First-principles data

Within rigid-ion Morse (force field), Ba2 Ca1 O12 Sr1 Ti4 (I4/mmm) (remark: doubtful: the cell and its end members may not have kept one structure) is found to have a formation energy referenced to the P4/mmm phases of BaSrTi2O6 and BaCaTi2O6 of 0.844 meV per atom.